ScIn2AlN4 (R3m, #160)
functional: hybrid DFT (HSE06)
calculated largest energy gap near the Fermi level: 2.799 eV
calculated electronic gap between occupied and empty levels: 2.799 eV

TiW2Mn (F-43m), (110) surface, 4.3 Å film
functional: hybrid DFT (HSE06)
workfunction: 4.50 eV

KBiSSe (R3m, #160)
functional: PET-OMAD-S+D3(BJ) (machine-learned potential)
arithmetic mean of the Voigt and Reuss shear moduli: 24.55 GPa
Hill-averaged Young's modulus: 61.56 GPa
C11: 78.69 GPa
C12: 22.03 GPa
C13: 28.25 GPa
C33: 61.89 GPa

(1 0 0) Cd6SSe4Te surface (C2, #5), 12.9 Å thick
functional: DFT (LDA)
valence band maximum below the vacuum level: 5.71 eV

RuCo2Ni (P-6m2, #187)
functional: PBEsol+DMFT
max. long-lived d moment (PM state): 0.672 μB
largest instantaneous d-shell moment m_inst: 1.613 μB
quasiparticle mass renormalization: 1.953

SrCo2PAs (I4mm, #107)
functional: PBEsol+DMFT
max. long-lived d moment (PM state): 0.262 μB
largest instantaneous d-shell moment m_inst: 1.408 μB

Ti4VCrN6 (C2/m), neutral N interstitial, 24-atom cell
functional: hybrid DFT (HSE06)
near-Fermi-level density of states (DOS, window half-width ≈ 0.4 eV): 0.241 states/eV per atom
spin polarization around the Fermi energy: -14.35 %
total spin magnetic moment of the cell: 7.721 μB
largest on-site spin moment: 2.276 μB

NaCuP6O16 (C2/m)
functional: hybrid DFT (HSE06)
calculated E_g: 4.28 eV